Computed values

We ran r2SCAN meta-GGA on a tungsten dopant on a hafnium site (WHf) in HfTe5 (Cmcm) (substituted fraction x = 1/6) (remark: doubtful: it includes the strain energy of another functional's geometry) and found that its substitutional energy is 3.83 eV.

When HgZn5Cd2S2Te6 (Amm2) is calculated with PBEsol+D3, the electron effective mass is 0.07 m_e.